Crystal; Space group; System; Method; Remark; Average electron effective mass [m_0]; experiment
orthorhombic tridymite (silicon(IV) oxide); C2221; uniaxial [010] strain of +1.5%; revPBE; -; 0.56; SiO2 (amorphous): electron mass = 0.5 m_e (film, tunnelling effective mass, thermally grown thin oxide, Fowler-Nordheim tunnelling)
ordered Mg0.5Hg0.5Se; R3m; at 4.5 GPa; PBEsol+U; -; 0.05; -
ordered W0.5Mo0.5S2; -; 2D slab, biaxial strain ε∥ = -0.5%; DFT-PBE; -; 0.42; -
lisitsynite (KBSi2O6); -; +3% [001] uniaxial strain, lateral dimensions fixed; DFT-PBEsol; -; 0.52; -
zinc blende Si0.5Sn0.5; -; +2% [111] uniaxial strain, lateral dimensions fixed; rSCAN; -; 0.14; -
Hf2Se3S; -; sheet, -0.8% uniaxial strain along a shortest lattice vector; DFT-PBE; -; 0.34; -
cubic NaTaO3; Pm-3m; -; DFT-PBE; doubtful; 0.42; -
HfZrO4; R-3m; at 6 GPa; SCAN; -; 0.90; -